Simulation summary

Task: estimate the r2SCAN+rVV10 result for a one-layer-thick CuInP2S6 sheet with a CuInP2S6-type crystal structure (under +4% biaxial strain, relaxed from a polar initial structure, polarization up) (remark: this method missed its lab check).
Answer: height of the mobile cation above the layer's middle 1.348 Å